1. NbTi₂Ru₃ [#123]: PET-OMAD-S (machine-learned potential) elastic modulus C44 84.68 GPa, ν (Hill average) 0.324, aggregate compressional wave velocity VP 5.962 km s⁻¹, transverse elastic wave velocity in the polycrystal 3.043 km s⁻¹, Debye temperature ΘD from the average sound velocity 415.8 K